[PBEsol on HSE06 geometries] beta-Si3N4 (#176), complex formed by a C-for-Si substitution and a C-for-Si substitution, charge +1, spin 1/2, about Cs symmetry, nucleus: N with 3 Si at 1.73 to 1.74 Å, 2.79 Å from the atom with the most spin, mean of 2 alike: ¹⁴N isotropic hyperfine coupling constant = 3.43 MHz, nitrogen-14 anisotropic hyperfine parameter (A∥ − a)/2 = 3.49 MHz, ¹⁴N NQCC = -1.73 MHz, Voronoi spin population of the atom = 0.064 electrons
[PBEsol on HSE06 geometries] 2H-AlN, nitrogen–aluminum divacancy, charge +1, spin 1/2, about C1 symmetry, nucleus: N with 3 Al at 1.79 to 1.82 Å, 3.4 Å from the atom with the most spin: ¹⁴N isotropic hyperfine coupling constant = 4.86 MHz, nitrogen-14 anisotropic hyperfine parameter (A∥ − a)/2 = 5.29 MHz, Voronoi spin population of the atom = 0.115 electrons